Computed values

We ran r²SCAN on ZrTiC in R3m and found that its magnetic moment is 0.00 μB/atom.
When the (100) surface of HgAl2O4 in Fd-3m is calculated with r²SCAN, the ionization potential is 5.73 eV.